DFT results

amorphous SiO2 with 4.1 OH per nm², reaction OH* + MeSH → SMe* + H2O (MeSH = methanethiol), 1.45 nm² cell, gas at 10 Pa by transition-state theory on ωB97M-V//r2SCAN+rVV10 (remark: r2SCAN+rVV10 missed its lab check on sticking probabilities; one patch of a glass that a learned potential made; the adsorbed and transition states count from slightly different forms of the surface; the reference surface relaxed to a lower form; the slab has a lower form) => log10 of the site-normalised net rate (s⁻¹) at 150 °C, parallel reactions not considered -16.5, log10 of the site-normalised net rate (s⁻¹) at 250 °C, parallel reactions not considered -13.5, log10 of the site-normalised net rate (s⁻¹) at 350 °C, parallel reactions not considered -11.4, log10 of the site-normalised net rate (s⁻¹) at 450 °C, parallel reactions not considered -9.8
Si(110) surface with each topmost Si atom capped by one hydrogen atom, reaction GeH4 → GeH3* + H* (opening one of the surface's Si-Si bonds), 1.25 nm² slab cell, gas phase at 10 Pa by transition-state theory on r2SCAN+rVV10 (remark: this method missed its lab check on sticking probabilities; the product can fall back, so it assumes a further step that takes 1 s; with estimated vibrations) => log10 of the site-normalised net rate (s⁻¹) at 150 °C, parallel reactions not considered -26.1, log10 of the site-normalised net rate (s⁻¹) at 250 °C, parallel reactions not considered -20.8, log10 of the site-normalised net rate (s⁻¹) at 350 °C, parallel reactions not considered -18.3, log10 of the site-normalised net rate (s⁻¹) at 450 °C, parallel reactions not considered -17.3
Cu(111) (clean surface), reaction Ru(EtCp)2 → C14H17Ru* + H* (by C-H scission; Ru(EtCp)2 = bis(ethylcyclopentadienyl)ruthenium) at a full inhibitor layer of acetic acid (bound by AcOH → C2H3O2* + ½ H2; 6.7 per nm²), less one molecule per cell,, 1.48 nm² slab cell, gas phase at 10 Pa by transition-state theory on rev-vdW-DF2//r2SCAN+rVV10 (remark: not checked against measurements; an unconfirmed saddle; assumes that the H is carried off; the inhibitors move aside, over an unknown barrier; with estimated vibrations) => log10 of the site-normalised net rate (s⁻¹) at 150 °C, parallel reactions not considered -14.5, log10 of the site-normalised net rate (s⁻¹) at 250 °C, parallel reactions not considered -11.8, log10 of the site-normalised net rate (s⁻¹) at 350 °C, parallel reactions not considered -10.0
amorphous Si<sub>3</sub>N<sub>4</sub>, surface groups: 4.3 NH<sub>2</sub>/nm² + 4.3 NH/nm², reaction Mo(CO)6 → Mo(CO)5* + CO at a full inhibitor layer of acetylacetone (enol) (bound by Hacac + NH2* → C5H7O2* + NH3; 3.4 per nm²), less one molecule per cell,, 1.16 nm² slab cell, gas phase at 10 Pa by transition-state theory on ωB97M-V//r2SCAN+rVV10 (remark: not checked against measurements; from a constrained structure, not a true saddle; its edge-sharing tetrahedra may be unusually reactive; one patch of a glass that a learned potential made; the slab has a lower form; with estimated vibrations) => log10 of the site-normalised net rate (s⁻¹) at 150 °C, parallel reactions not considered -15.1, log10 of the site-normalised net rate (s⁻¹) at 250 °C, parallel reactions not considered -12.2, log10 of the site-normalised net rate (s⁻¹) at 350 °C, parallel reactions not considered -10.3
Co(0001) (clean surface), reaction EtOH → OEt* + H* (by O-H scission; EtOH = ethanol), 0.84 nm² slab cell, gas phase at 10 Pa by transition-state theory on rev-vdW-DF2//r2SCAN+rVV10 (remark: this method missed its lab check on sticking probabilities; assumes that the H is carried off; with estimated vibrations) => log10 of the site-normalised net rate (s⁻¹) at 150 °C, parallel reactions not considered 0.3, log10 of the site-normalised net rate (s⁻¹) at 250 °C, parallel reactions not considered 0.4, log10 of the site-normalised net rate (s⁻¹) at 350 °C, parallel reactions not considered 0.6, log10 of the site-normalised net rate (s⁻¹) at 450 °C, parallel reactions not considered 0.7
W(110) (clean surface), reaction C6H6N* + NH3 → aniline + NH2* at a full inhibitor layer of aniline (bound by aniline → C6H6N* + ½ H2; 2.0 per nm²), 1.48 nm² slab cell, gas phase at 10 Pa by transition-state theory on r2SCAN+rVV10 (remark: this method missed its lab check on layers' densities and losses; a higher saddle may lie on the way; the reference surface relaxed to a lower form) => log10 of the site-normalised net rate (s⁻¹) at 150 °C, parallel reactions not considered -15.4, log10 of the site-normalised net rate (s⁻¹) at 250 °C, parallel reactions not considered -11.1, log10 of the site-normalised net rate (s⁻¹) at 350 °C, parallel reactions not considered -8.2, log10 of the site-normalised net rate (s⁻¹) at 450 °C, parallel reactions not considered -6.1
TiN(111) ending in a complete oxygen layer at the would-be nitrogen sites, with every third O atom bonded to H, reaction O-H* + MoOCl4 → O-MoOCl3* + HCl, 0.93 nm² slab cell, gas phase at 10 Pa by transition-state theory on rev-vdW-DF2//r2SCAN+rVV10 (remark: this method missed its lab check on sticking probabilities; a lower path may exist; includes a rearrangement of the surface; with estimated vibrations) => log10 of the site-normalised net rate (s⁻¹) at 150 °C, parallel reactions not considered 4.2, log10 of the site-normalised net rate (s⁻¹) at 250 °C, parallel reactions not considered 4.2, log10 of the site-normalised net rate (s⁻¹) at 350 °C, parallel reactions not considered 4.1, log10 of the site-normalised net rate (s⁻¹) at 450 °C, parallel reactions not considered 4.1
Ru(0001) (clean surface), reaction Ru(dmpd)2 → C14H21Ru* + H* (by C-H scission; Ru(dmpd)2 = bis(2,4-dimethylpentadienyl)ruthenium) at a full inhibitor layer of acetic acid (bound by AcOH → C2H3O2* + ½ H2; 7.6 per nm²), less one molecule per cell,, 1.57 nm² slab cell, gas phase at 10 Pa by transition-state theory on optB88-vdW//r2SCAN+rVV10 (remark: not checked against measurements; a product has no bond to the surface, and might desorb; assumes that the H is carried off; with estimated vibrations) => log10 of the site-normalised net rate (s⁻¹) at 150 °C, parallel reactions not considered -16.1, log10 of the site-normalised net rate (s⁻¹) at 250 °C, parallel reactions not considered -13.6, log10 of the site-normalised net rate (s⁻¹) at 350 °C, parallel reactions not considered -11.8
amorphous Al<sub>2</sub>O<sub>3</sub> with 7.2 OH/nm², reaction [C4H12NSi]* + Mo(cht)(CO)3 → [C4H12NSi]Mo(cht)(CO)2* + CO (Mo(cht)(CO)3 = tricarbonyl(cycloheptatriene)molybdenum) at a full inhibitor layer of bis(dimethylamino)dimethylsilane (bound by SiMe2(NMe2)2 + H* → SiC4H12N* + C2H7N; 1.8 per nm²), 1.11 nm² slab cell, gas phase at 10 Pa by transition-state theory on rev-vdW-DF2//r2SCAN+rVV10 (remark: not checked against measurements; a spectator ligand has slipped on or left its metal; an unconfirmed saddle; one patch of a glass that a learned potential made; the slab has a lower form; with estimated vibrations) => log10 of the site-normalised net rate (s⁻¹) at 150 °C, parallel reactions not considered -18.3, log10 of the site-normalised net rate (s⁻¹) at 250 °C, parallel reactions not considered -15.3, log10 of the site-normalised net rate (s⁻¹) at 350 °C, parallel reactions not considered -13.1
AlN(0001), with NH2 on three in four of the top Al atoms and NH3 on the rest, reaction NH2* + aniline → NHPh* + NH3, 1.00 nm² cell, gas at 10 Pa by transition-state theory on rev-vdW-DF2//r2SCAN+rVV10 (remark: this method missed its lab check on sticking probabilities; a higher saddle may lie on the way; other bonds change too; the polar slab has an unscreened field; the saddle may be that of another motion) => log10 of the site-normalised net rate (s⁻¹) at 150 °C, parallel reactions not considered -15.6, log10 of the site-normalised net rate (s⁻¹) at 250 °C, parallel reactions not considered -12.7, log10 of the site-normalised net rate (s⁻¹) at 350 °C, parallel reactions not considered -10.7, log10 of the site-normalised net rate (s⁻¹) at 450 °C, parallel reactions not considered -9.3
amorphous HfO<sub>2</sub> with 6.7 OH/nm², reaction O-H* + Hf(MeCp)2Me(OMe) → O-Hf(MeCp)2(OMe)* + CH4 (Hf(MeCp)2Me(OMe) = methoxo(methyl)bis(methylcyclopentadienyl)hafnium) at a full inhibitor layer of butylphosphonic acid (bound by BuPO3H2 + OH* → PC4H10O3* + H2O; 3.3 per nm²), 1.19 nm² slab cell, gas phase at 10 Pa by transition-state theory on rev-vdW-DF2//r2SCAN+rVV10 (remark: not checked against measurements; a spectator ligand has slipped on or left its metal; an unconfirmed saddle; one patch of a glass that a learned potential made; the separated products may be too high; with estimated vibrations) => log10 of the site-normalised net rate (s⁻¹) at 150 °C, parallel reactions not considered -26.3, log10 of the site-normalised net rate (s⁻¹) at 250 °C, parallel reactions not considered -22.2, log10 of the site-normalised net rate (s⁻¹) at 350 °C, parallel reactions not considered -19.4
Mo(110) (clean surface), reaction MoCl5 → MoCl4* + Cl* at a full inhibitor layer of (dimethylamino)trimethylsilane (bound by SiMe3(NMe2) → SiC5H14N* + ½ H2; 2.0 per nm²), 1.54 nm² slab cell, gas phase at 10 Pa by transition-state theory on r2SCAN+rVV10 (remark: not checked against measurements; from a constrained structure, not a true saddle; the inhibitors move aside, over an unknown barrier; with estimated vibrations) => log10 of the site-normalised net rate (s⁻¹) at 250 °C, parallel reactions not considered 4.1, log10 of the site-normalised net rate (s⁻¹) at 400 °C, parallel reactions not considered 4.1, log10 of the site-normalised net rate (s⁻¹) at 550 °C, parallel reactions not considered 4.0